Calculated properties

Within LDA, a (001)-oriented surface of rock-salt strontium monosulfide (14.8 Å thin film) is found to have an average nearest-neighbor distance ⟨d_NN⟩ of 2.931 Å, a slab thickness between the outermost nuclei of 11.82 Å and a smallest interatomic separation of 2.904 Å.
A (11-20)-oriented surface of MoOs (P-6m2) (9.6 Å thin film) was studied in PBEsol, where its average nearest-neighbor distance ⟨d_NN⟩ equals 2.589 Å, its slab thickness between the outermost nuclei equals 8.088 Å and its smallest interatomic separation equals 2.538 Å.
Within PBEsol, a (10-10)-oriented surface of NiMn (R-3m) (4.9 Å thin film) (remark: doubtful) is found to have an average nearest-neighbor distance ⟨d_NN⟩ of 2.314 Å, a slab thickness between the outermost nuclei of 4.080 Å and a smallest interatomic separation of 2.253 Å.
Within PBE, a (110) surface slab of indium monoantimonide (approx. thickness 9 Å, N instead of the outermost Sb) is found to have an average nearest-neighbor distance ⟨d_NN⟩ of 2.406 Å, an out-of-plane distance between the outermost atoms of 5.434 Å and a substituent–host nearest-neighbor distance in the film of 2.142 Å.
A (110)-oriented surface of Ti2ZrCN2 (I4mm) (4.4 Å thin film) was studied in r²SCAN, where its average nearest-neighbor distance ⟨d_NN⟩ equals 2.083 Å, its slab thickness between the outermost nuclei equals 2.308 Å and its smallest interatomic separation equals 2.035 Å.
Within PBE, a (11-20)-oriented surface of Ru2N (R-3m) (4.1 Å thin film) is found to have an average nearest-neighbor distance ⟨d_NN⟩ of 1.863 Å, a slab thickness between the outermost nuclei of 4.149 Å and a smallest interatomic separation of 1.828 Å.
A (0001)-oriented surface of trigonal tellurium (9.9 Å thin film) was studied in PBE, where its average nearest-neighbor distance ⟨d_NN⟩ equals 2.833 Å and its slab thickness between the outermost nuclei equals 7.144 Å.
A (010)-oriented surface of WMoGeSi3 (Amm2) (6.8 Å thin film) was studied in r²SCAN, where its average nearest-neighbor distance ⟨d_NN⟩ equals 2.538 Å, its slab thickness between the outermost nuclei equals 4.991 Å and its smallest interatomic separation equals 2.480 Å.
A freestanding sheet of ordered Ge0.5Si0.5P (Cm) (3 ML) was studied in PBE+D3(BJ), where its average nearest-neighbor distance ⟨d_NN⟩ equals 2.307 Å, its out-of-plane distance between the outermost atoms equals 16.72 Å and its mean interlayer distance equals 5.968 Å.
Within PBE, a (100)-oriented surface of ordered Sn0.5Si0.5O2 (P-421m) (4.5 Å thin film) is found to have an average nearest-neighbor distance ⟨d_NN⟩ of 1.702 Å, a slab thickness between the outermost nuclei of 4.063 Å and a smallest interatomic separation of 1.641 Å.
Within PBE, a (001)-oriented surface of aluminium orthophosphate (P21) (9.0 Å thin film) is found to have an average nearest-neighbor distance ⟨d_NN⟩ of 1.578 Å and a smallest interatomic separation of 1.480 Å.
A (100)-oriented surface of PdNiB (Pmn21) (6.1 Å thin film) was studied in PBE, where its average nearest-neighbor distance ⟨d_NN⟩ equals 1.983 Å, its slab thickness between the outermost nuclei equals 4.715 Å and its smallest interatomic separation equals 1.921 Å.
The (11-20) surface of GaAlPAs (P3m1) (3.9 Å film) was studied in r²SCAN, where its average nearest-neighbor distance ⟨d_NN⟩ equals 2.327 Å, its slab thickness between the outermost nuclei equals 2.503 Å and its smallest interatomic separation equals 2.286 Å.
A freestanding sheet of HfSSe (P3m1) (1L) was studied in PBE+D3(BJ), where its average nearest-neighbor distance ⟨d_NN⟩ equals 2.584 Å, its out-of-plane distance between the outermost atoms equals 3.032 Å and its a-axis length equals 3.669 Å.
A (11-20)-oriented surface of LiNbO3-type zinc metatitanate (R3c) (7.7 Å thin film) was studied in PBE, where its average nearest-neighbor distance ⟨d_NN⟩ equals 1.857 Å, its slab thickness between the outermost nuclei equals 7.291 Å and its smallest interatomic separation equals 1.736 Å.
A (101)-oriented surface of bismuth oxyselenide (I4/mmm) (3.7 Å thin film) was studied in PBE, where its average nearest-neighbor distance ⟨d_NN⟩ equals 2.299 Å, its slab thickness between the outermost nuclei equals 1.988 Å and its smallest interatomic separation equals 2.132 Å.
Within PBEsol, a (11-20)-oriented surface of Li4PCl (R-3m) (6.3 Å thin film) is found to have an average nearest-neighbor distance ⟨d_NN⟩ of 2.396 Å, a slab thickness between the outermost nuclei of 4.346 Å and a smallest interatomic separation of 2.346 Å.
A (010)-oriented surface of disilver selenide (Cmcm) (3.9 Å thin film) was studied in PBEsol, where its average nearest-neighbor distance ⟨d_NN⟩ equals 2.486 Å, its slab thickness between the outermost nuclei equals 3.350 Å and its smallest interatomic separation equals 2.472 Å.
Within PBEsol, a (010)-oriented surface of FeB-type hafnium monosilicide (Pnma) (7.5 Å thin film) is found to have an average nearest-neighbor distance ⟨d_NN⟩ of 2.528 Å, a slab thickness between the outermost nuclei of 5.794 Å and a smallest interatomic separation of 2.398 Å.
Within PBE, the (100) surface of Ag2Cd (Immm) (9.1 Å film) is found to have an average nearest-neighbor distance ⟨d_NN⟩ of 2.895 Å, a slab thickness between the outermost nuclei of 7.653 Å and a smallest interatomic separation of 2.860 Å.
Within PBEsol, a (11-20)-oriented surface of ordered Ta0.25Nb0.75N (P-6m2) (7.4 Å thin film) is found to have an average nearest-neighbor distance ⟨d_NN⟩ of 2.089 Å, a slab thickness between the outermost nuclei of 5.880 Å and a smallest interatomic separation of 1.997 Å.
Within PBEsol, a (10-10)-oriented surface of iron palladium (P63/mmc) (9.3 Å thin film) is found to have an average nearest-neighbor distance ⟨d_NN⟩ of 2.545 Å, a slab thickness between the outermost nuclei of 7.861 Å and a smallest interatomic separation of 2.445 Å.
The (110) surface of B2 HfCo (Pm-3m) (11.2 Å film) was studied in PBE, where its average nearest-neighbor distance ⟨d_NN⟩ equals 2.641 Å, its slab thickness between the outermost nuclei equals 8.974 Å and its smallest interatomic separation equals 2.522 Å.
A (100)-oriented surface of ordered Hf0.5Zr0.5O2 (Pmmn) (5.4 Å thin film) was studied in PBEsol, where its average nearest-neighbor distance ⟨d_NN⟩ equals 2.064 Å, its slab thickness between the outermost nuclei equals 3.803 Å and its smallest interatomic separation equals 2.015 Å.
The (11-20) surface of wurtzite ZnTe (P63mc) (6.5 Å film) was studied in PBE, where its average nearest-neighbor distance ⟨d_NN⟩ equals 2.613 Å, its slab thickness between the outermost nuclei equals 4.669 Å and its smallest interatomic separation equals 2.592 Å.
A (11-20)-oriented surface of AuAg6 (R-3) (3.8 Å thin film) was studied in PBEsol, where its average nearest-neighbor distance ⟨d_NN⟩ equals 2.749 Å, its slab thickness between the outermost nuclei equals 2.968 Å and its smallest interatomic separation equals 2.728 Å.
A (111) surface slab of Pt3Zn (approx. thickness 9 Å, Ga instead of the outermost Zn) was studied in PBEsol, where its average nearest-neighbor distance ⟨d_NN⟩ equals 2.708 Å, its out-of-plane distance between the outermost atoms equals 6.784 Å and its substituent–host nearest-neighbor distance in the film equals 2.737 Å.
The (11-20) surface of Ga2AlP2As (P3m1) (7.8 Å film) was studied in PBEsol, where its average nearest-neighbor distance ⟨d_NN⟩ equals 2.350 Å, its slab thickness between the outermost nuclei equals 6.573 Å and its smallest interatomic separation equals 2.318 Å.
Within PBE, the (0001) surface of layered hexagonal AlN (P63/mmc) (10.4 Å film) is found to have an average nearest-neighbor distance ⟨d_NN⟩ of 1.915 Å, a slab thickness between the outermost nuclei of 8.472 Å and a smallest interatomic separation of 1.914 Å.
The (10-10) surface of TaV2Nb3N6 (P-62m) (8.7 Å film) was studied in PBE, where its average nearest-neighbor distance ⟨d_NN⟩ equals 2.075 Å, its slab thickness between the outermost nuclei equals 7.186 Å and its smallest interatomic separation equals 1.943 Å.
A (11-20)-oriented surface of Cd3Hg2S4Se (R3m) (4.2 Å thin film) was studied in PBE, where its average nearest-neighbor distance ⟨d_NN⟩ equals 2.496 Å, its slab thickness between the outermost nuclei equals 2.794 Å and its smallest interatomic separation equals 2.478 Å.
Within PBE, a (001)-oriented surface of theta-aluminum(III) oxide (5.5 Å thin film) is found to have an average nearest-neighbor distance ⟨d_NN⟩ of 1.761 Å, a slab thickness between the outermost nuclei of 4.270 Å and a smallest interatomic separation of 1.725 Å.